Simulation summary

PBEsol predicts that BaTeSe<sub>2</sub> (P4mm) ((001) plane strained biaxially by +1%) has an energy relative to the unstrained cell of 2.700 meV/atom and a mean in-plane stress, positive in tension of 1.398 GPa.